* BaLaCuTe2S (space group Cmcm): r²SCAN+rVV10 5p orbital population per Ba atom (occupied states) 6.0, centroid of the occupied Ba 5p PDOS (E_VBM = 0) -13.17 eV, 5d orbital population per La atom (occupied states) 2.0, 4f orbital population per La atom (occupied states) 0.2, centroid of the occupied La 4f PDOS (E_VBM = 0) -1.36 eV, 3d orbital population per Cu atom (occupied states) 9.8
* Ba2Au3SnSb4 (space group P-4m2): r²SCAN+rVV10 5p orbital population per Sn atom (occupied states) 2.7, 5s orbital population per Sb atom (occupied states) 1.8, occupied Sb 5s band centre relative to E_F -9.60 eV, 5p orbital population per Sb atom (occupied states) 3.8, occupied Sb 5p band centre relative to E_F -3.32 eV